DFT results

NbRh2 (I4/mmm) was studied in hybrid DFT (HSE06), where its Debye temperature Θ_D from the average sound velocity equals 372.1 K.
Ta2HfBaO8 (P-3m1) was studied in DFT-PBEsol, where its Debye temperature Θ_D from the average sound velocity equals 246.1 K.
As measured, NbB2 (P6/mmm) has a Debye temperature of 617 K (calorimetric, low-temperature heat capacity). AlB2-type NbB2 (P6/mmm) was studied in DFT-PBEsol, where its Debye temperature Θ_D from the average sound velocity equals 880.5 K.
Within DFT-PBEsol, PdSiSe (Pca21) (on the lattice of PdSiS) is found to have a Debye temperature Θ_D from the average sound velocity of 408.9 K.
Within DFT (r2SCAN), NbAg3SeTe3 (R3m) is found to have a Debye temperature Θ_D from the average sound velocity of 146.9 K.
Within DFT (r2SCAN), W2B3 (Cmcm) (on the lattice of Cr2B3) is found to have a Debye temperature Θ_D from the average sound velocity of 752.0 K.
Within DFT (r2SCAN), Pt4HfScSi2 (Amm2) is found to have a Debye temperature Θ_D from the average sound velocity of 332.2 K.
Within MACE-MPA-0 (machine-learned potential), CrScO4 (Cmcm) is found to have a Debye temperature Θ_D from the average sound velocity of 475.2 K.
Ga5C3N (P63mc) was studied in DFT-PBEsol, where its Debye temperature Θ_D from the average sound velocity equals 585.3 K.
In experiments on CO (α, Pa-3), the Debye temperature is 103.3 K (calorimetric, low-temperature limit). Within r2SCAN+rVV10, CO (Fm-3m) is found to have a Debye temperature Θ_D from the average sound velocity of 1096 K.
Within DFT (r2SCAN), ScLa2Te (R-3m) is found to have a Debye temperature Θ_D from the average sound velocity of 195.3 K.
Within DFT-PBEsol, ScAgMgSe3 (Cm) is found to have a Debye temperature Θ_D from the average sound velocity of 159.7 K.